## amorphous In-Zn-O with In:Zn = 1:1, O atom (neighbours Zn at 1.92 Å (which has 4 O), In at 2.18 Å (6 O), In at 2.23 Å (5 O), In at 2.38 Å (3 O); 3.76 Å from the defect) at an O vacancy (charge 0; the missing O was bonded to 2 In and 1 Zn; nearest metals In at 1.7 Å, Zn at 2.0 Å, In at 2.2 Å, In at 3.1 Å and Zn at 3.8 Å)
HSE06 on r2SCAN geometries results
remark: such values missed their lab check; a learned potential made the glass
¹⁷O C_Q: -1.54 MHz
EFG asymmetry parameter η: 0.08

## reaction Al(iPr-amd)(C2H5)2* → Al(iPr-amd)(C2H5)* + C2H5* on Al-terminated θ-CuAl2(001), iPr-amd: N,N'-diisopropylacetamidinate
r2SCAN+rVV10//rev-vdW-DF2 results
remark: the same calculation in rev-vdW-DF2 missed its lab check
forward activation barrier from the adsorbed reactant: 0.73 eV
transition-state energy referenced to the vapor-phase reactant: -0.41 eV

## amorphous indium gallium zinc oxide with an atomic ratio of In:Ga:Zn = 1:3:2, Ga atom (bonded to 4 O at 1.81 to 1.92 Å) (the lower in coupling of 2 such), defect-free, melt-quenched sample 5
r2SCAN results
remark: such values missed their lab check; a learned potential made the glass
C_Q(⁷¹Ga): 18.5 MHz
EFG asymmetry parameter η: 0.79

## a free-standing (100) film of 6 cation layers cut from cubic (fluorite, Fm-3m) CeO2, with 2 H2O taken up on each face per 29 Å² cell
HSE06 on r2SCAN+rVV10 geometries results
remark: not checked against measurements
energy relative to the bulk cubic (fluorite, Fm-3m) phase and free H2O at 0 K: 10.5 meV per cation

## ion-pair production in the gas phase (e + Mo(O2CH)2 → Mo(O2CH)⁺ + O2CH⁻ + e)
CCSD(T)//ωB97X-D3(BJ) results
remark: not checked against measurements
reaction threshold energy from thermochemistry at 0 K: 8.84 eV

## free-standing ZrO2 slab (parent phase: monoclinic P21/c, orientation: (-101), cation layers: 8), 1 O replaced by NH on each surface per 35 Å² cell
r2SCAN+rVV10 results
remark: the same calculation in HSE06 missed its lab check; sensitive to the arrangement of H; the k-mesh can miss a band edge
ionisation energy from the bulk band edge (mean of both faces): 6.32 eV

## polar Pca2₁ phase of Hf0.5Zr0.5O2 with 12.5 cat.% Al and 12.5 cat.% Ta, unstressed, disorder represented by a single Hf12Zr12Al4Ta4O64 quasirandom cell
r2SCAN results
remark: not checked against measurements
a-axis length: 5.374 angstrom
b-axis length: 4.960 angstrom
unit-cell dimension along the c axis: 5.056 angstrom

## gaseous CoClBr, name: bromochlorocobalt
ωB97M-V//ωB97X-D3(BJ) results
Co 3d component of the MO emptied upon vertical ionization: 76 %
Co 4s component of the MO emptied upon vertical ionization: 17 %
Cl 3p component of the MO emptied upon vertical ionization: 4 %
root-mean-square (RMS) radius of the orbital from which the electron is removed in vertical ionization: 1.0 angstrom

## interstitial H at the coincidence interface of NiAl(110) with two sheets of graphene, one solute atom per 1.04 nm², matched at 9:20 surface cells, rotated by 30°, graphene strained by 0.8% and -1.2%
r2SCAN+rVV10 results
remark: not checked against measurements; an idealized interface, with no sites tried inside the graphene
minimum segregation energy over all sites, referenced to an interstitial site in bulk NiAl (negative = attractive): -1.21 eV

## gas-phase dissociation AlCl(OMe)⁺ → AlCl⁺ + OCH3
ωB97M-V//ωB97X-D3(BJ) results
remark: not checked against measurements
fragmentation energy at 0 K: 4.65 eV

## adsorbed Co(CH2CHCH2)(CO)3 on Co(0001)
detailed balance with unit sticking on rev-vdW-DF2 results
remark: this method missed its lab check on binding energies
lg(k_des/s⁻¹) at T = 200 °C: -8.2
lg(k_des/s⁻¹) at T = 300 °C: -3.5
lg(k_des/s⁻¹) at T = 400 °C: -0.2

## an interstitial H2 molecule in amorphous In-Ga-Zn oxide (In:Ga:Zn = 1:1:4), mean over sites beside voids
r2SCAN + transition-state theory results
remark: a learned potential made the glass; not checked against measurements
lg of the lowest-barrier H2 hop rate in s⁻¹ at 100 °C and charge 0: -0.1
lg of the lowest-barrier H2 hop rate in s⁻¹ at 250 °C and charge 0: 3.4
lg of the lowest-barrier H2 hop rate in s⁻¹ at 400 °C and charge 0: 5.4

## CH3C(CH2)(CH3)N* on the Mo/N-terminated β-Mo2N(001) surface
rev-vdW-DF2 results
remark: this method missed its lab check
formation energy relative to CH4(g), NH3(g) and H2(g): 1.77 eV

## [V(OH)(H2O)5]⁺ in aqueous solution, S = 3/2 state in an octahedral environment
B3LYP-D4/C-PCM with no outer waters results
highest ν_harm: 3831 1/cm

## wurtzite AlN [P63mc], vanadium dopant on an Al site, neutral charge state, spin moment 2 μB, orientationally averaged
r2SCAN + T-matrix and Boltzmann transport results
remark: this method missed its lab check; leaves out scattering by the defect's spin or reorientation
number density of defects degrading the 300 K lattice thermal conductivity by 10%: 7.6e+18 cm^-3
number density of defects degrading the 300 K lattice thermal conductivity by 50%: 1.4e+20 cm^-3

## the reaction Al(acac)(CH3)* → Al(acac)* + CH3* on Al/Rh-terminated RhAl(110), acac: acetylacetonate
optB88-vdW//rev-vdW-DF2 results
remark: this method puts whole depositions too far uphill
ΔE of reaction with adsorbates at infinite separation: 0.35 eV

## α-GeSe, N_i
r2SCAN+rVV10 results
QTAIM charge of the N atom with the defect in the +1 charge state: -1.29 e
QTAIM charge of the N atom with the defect in the -1 charge state: -1.39 e
QTAIM charge of the N atom with the defect in the -3 charge state: -1.59 e

## (101) NbAl3 surface [I4/mmm], outer planes as cut: Al/Nb/Al/Al at depths of 0.0/0.9/1.8/2.6 Å, axes: 3.8 × 3.8 × 8.6 Å
RPBE//rev-vdW-DF2 results
remark: not checked against measurements
E_vac − EF: 4.2 eV

## gas-phase dissociative ionization e⁻ + Mo(NtBu)Me2 → Mo(NtBu)Me⁺ + CH3 + 2 e⁻
PBE0-D3(BJ)//ωB97X-D3(BJ) results
remark: not checked against measurements
reaction threshold energy from thermochemistry at 0 K: 8.91 eV

## the Σ97 (5 5 12)[1-10] symmetric tilt grain boundary in bcc Ta
RPBE results
remark: not checked against measurements; may depend on the cell's size
W_sep: 4.29 J m-2

## the gas-phase dissociative ionization e⁻ + WCl2Br3 → WClBr3⁺ + Cl + 2 e⁻
B2GP-PLYP-D3(BJ)//ωB97X-D3(BJ) results
remark: not checked against measurements
reaction threshold energy from thermochemistry at 0 K: 10.51 eV

## amorphous In-Ga-Zn oxide (In:Ga:Zn = 1:1:2), 90 O atoms, defect-free, quenched sample 4
r2SCAN results
remark: not checked against measurements; a learned potential made the glass
average initial-state O 1s binding energy shift of the 6 atoms bonded to 2 Ga and 1 Zn, relative to the average over all O atoms: 0.03 eV
average initial-state O 1s binding energy shift of the 8 atoms bonded to 1 Ga and 2 Zn, relative to the average over all O atoms: -0.24 eV
average initial-state O 1s binding energy shift of the 6 atoms bonded to 1 Ga and 3 Zn, relative to the average over all O atoms: -0.02 eV
average initial-state O 1s binding energy shift of the 4 atoms bonded to 2 In and 1 Ga, relative to the average over all O atoms: -0.07 eV
average initial-state O 1s binding energy shift of the 11 atoms bonded to 2 In and 2 Zn, relative to the average over all O atoms: 0.08 eV
average initial-state O 1s binding energy shift of the 5 atoms bonded to 3 In and 1 Zn, relative to the average over all O atoms: 0.22 eV

## Si-I, (Te_Si–C_i) defect complex, charge +2, C1 symmetry, local vibrational mode: the 3rd highest of 5, mostly of atoms other than the defect's C
r2SCAN results
harmonic wavenumber ν̃: 554 1/cm
harmonic vibrational frequency (64-site supercell, single k-point): 562 1/cm
harmonic frequency with ¹³C substituted for ¹²C at the defect C atom: 552 1/cm

## H-doped SnO2 (P42/mnm, 3.12% of O sites substituted, 1.7×10²¹ cm⁻³), periodically doped with neutral impurities, r2SCAN cell parameters from before doping, excluding SOC
r2SCAN results
remark: the same calculation in HSE06 missed its lab check; the mass is rough, as the band is strongly mixed
optical m* for n-type carriers: 0.627 mₑ
unscreened plasma energy ħω_p: 1.95 eV